[HSE] regular silicon-silicon bond near the interface of SiO2 on Si0.75Ge0.25(001) biaxially strained to match silicon, 1.5 Å into the Si0.75Ge0.25 from interface 1, total charge 0, reaction: Si-Si + HF → Si-F + H-Si (remark: one path at one site in one model; not checked against measurements): E_FS − E_IS = -1.64 eV
[r²SCAN] threefold-coordinated Ge atom bonded to two Ge and one O, close to the HfO2/Ge(001) interface, 0.4 Å into the Ge from interface 2, the lower (001) face of Ge against HfO2, total charge +1, reaction: Ge-H → bare Ge + H in a nearby bond (remark: one path at one site in one model; a carrier stays in the bands, so the reacting atoms have another charge; not checked against measurements): E_FS − E_IS = 1.14 eV
[HISS] regular oxygen atom near the interface of GeO2 on germanium(001), 0.6 Å into the amorphous GeO2 from interface 1, total charge +1, reaction: H in a bond of the channel → H on the interface's O (remark: one path at one site in one model; an end point may not be fully relaxed; the path dips below its start; the reactants have a lower arrangement; not checked against measurements): E_FS − E_IS = -1.39 eV
[HISS] a regular O atom near the interface of amorphous SiO2 on rutile SnO2(101), 1.9 Å into the amorphous SiO2 from interface 1, total charge +1, reaction: O-H → H on another O, sought towards the channel's middle (remark: one path at one site in one model; not checked against measurements): E_FS − E_IS = 0.81 eV
[HSE] a regular Si-O bond near the interface of HfO2/SiO2 on Si0.75Ge0.25(001) strained to Si, 1.7 Å into the amorphous SiO2 from interface 1, the upper (001) face of Si0.75Ge0.25 against SiO2, total charge 0, reaction: among the atoms of Si-O + H2O, a step that breaks Hf-O and O-H and forms O-H and Si-O (remark: one path at one site in one model; an end point may not be fully relaxed; not checked against measurements): E_FS − E_IS = 2.41 eV
[r2SCAN+rVV10] three-coordinated Si bonded to one Ge, one O and one Si near the interface of HfO2/SiO2 on Si0.5Ge0.5(001) biaxially strained to Si, 0.4 Å into the Si0.5Ge0.5 from interface 4, the lower (001) face of Si0.5Ge0.5 against SiO2, total charge 0, reaction: Si• + H2O → Si-OH + H (remark: one path at one site in one model; the released atom ends up bonded, not free; not checked against measurements): E_FS − E_IS = -0.20 eV
[r²SCAN] C dangling bond on a hollow-site C adatom back-bonded to three Si, near the interface of SiO2 with the polar (0001) and (000-1) faces of 4H-SiC (model 3), 0.5 Å into the amorphous SiO2 from interface 1, the Si face, (0001), of 4H-SiC against SiO2, total charge 0, reaction: C• + H2 → C-H + H (remark: one path at one site in one model; the reactants have a lower arrangement; the products have a lower arrangement; the same calculation in HSE06 missed its lab check): E_FS − E_IS = -0.29 eV
[HISS] threefold-coordinated Si atom bonded to two Si and one O, close to the HfO2/Si(001) interface, 0.6 Å into the Si from interface 2, the lower (001) face of Si against HfO2, total charge 0, reaction: Si-H + H2O → Si-OH + H2 (remark: one path at one site in one model; not checked against measurements): E_FS − E_IS = -0.78 eV
[RPBE] threefold-coordinated Ga atom with one dangling bond and three N neighbours, near the interface between SiO2 and the polar faces of Al0.25Ga0.75N, 0.6 Å into the Al0.25Ga0.75N from interface 1, the metal face, (0001), of Al0.25Ga0.75N against SiO2, total charge 0, reaction: among the atoms of Ga-H + HCl, a step that breaks Ga-O, Ga-H and Cl-H and forms Al-Cl and H-H (remark: one path at one site in one model; an end point may not be fully relaxed; may include a change elsewhere in the stack; the path dips below its end; not checked against measurements): E_FS − E_IS = -1.16 eV
[RPBE] regular Si–O bond in the interfacial region of SiO2 on Si(001), 0.7 Å into the amorphous SiO2 from interface 1, total charge 0, reaction: Si-O + NH3 → Si-NH2 + H-O (remark: one path at one site in one model; the bonds that change differ from those named; not checked against measurements): E_FS − E_IS = 1.75 eV
[HSE] O vacancy in the interfacial region of orthorhombic HfO2(100) on amorphous SiO2, 0.3 Å into the orthorhombic HfO2 from interface 1, total charge +2, reaction: H in the O vacancy + H on a nearby anion → the vacancy + H2 (remark: one path at one site in one model; an end point may not be fully relaxed; the path dips below its end; not checked against measurements): E_FS − E_IS = -0.30 eV
[r2SCAN+rVV10] V_O defect in the interface region of Al2O3 on Al0.25Ga0.75N(0001), 1.1 Å into the amorphous Al2O3 from interface 1, the Ga face, (0001), of Al0.25Ga0.75N against Al2O3, total charge 0, reaction: the O vacancy + H2 → 2 H on its cations (remark: one path at one site in one model; the start was held apart, and is no minimum; not checked against measurements): E_FS − E_IS = -2.13 eV
[HSE] As DB (neighbors: 2 Ga, 1 Al) near the Al2O3/GaAs(001) interface (As-terminated GaAs), 1.0 Å into the GaAs from interface 2, the lower As-terminated (001) face of GaAs against Al2O3, total charge +1, reaction: among the atoms of As-H, a step that breaks As-H and forms As-H and As-As (remark: one path at one site in one model; the atom ends bonded to another, not bare; not checked against measurements): E_FS − E_IS = -0.43 eV
[r2SCAN+rVV10] As dangling bond with one As, one Ga and one In back-bond near the Al2O3/As-terminated In0.5Ga0.5As(001) interface, 1.3 Å into the In0.5Ga0.5As from interface 1, the upper As-terminated (001) face of In0.5Ga0.5As against Al2O3, total charge 0, reaction: among the atoms of As• + HCl, a step that breaks Al-O and Cl-H and forms As-H, Al-Cl, O-Al, O-Al, Al-O and Al-Cl (remark: one path at one site in one model; may include a change elsewhere in the stack; the start is hardly a minimum; not checked against measurements): E_FS − E_IS = -2.09 eV
[RPBE] Si₂Ge-back-bonded Ge dangling bond near the interface of SiO2 with strain-free Si0.5Ge0.5(001), 1.4 Å into the Si0.5Ge0.5 from interface 1, total charge 0, reaction: Ge-Cl + H2O → Ge-OH + HCl (remark: one path at one site in one model; an end point may not be fully relaxed; not checked against measurements): E_FS − E_IS = 0.79 eV
[HSE] In DB (neighbors: 2 P, 1 O) near the Al2O3/InP(001) interface (In-terminated InP), 0.4 Å into the InP from interface 2, the lower cation-terminated (001) face of InP against Al2O3, total charge +1, reaction: In-H + H in a bond of the channel → bare In + H2 (remark: one path at one site in one model; the atom ends bonded to another, not bare; the bonds that change differ from those named; the reactants have a lower arrangement; not checked against measurements): E_FS − E_IS = -0.78 eV
[r2SCAN+rVV10] threefold-coordinated Si atom bonded to two Si and one O, close to the HfSiO4/Si(001) interface, 0.6 Å into the Si from interface 2, the lower (001) face of Si against HfSiO4, total charge 0, reaction: Si-Cl + H2O → Si-OH + HCl (remark: one path at one site in one model; not checked against measurements): E_FS − E_IS = 1.38 eV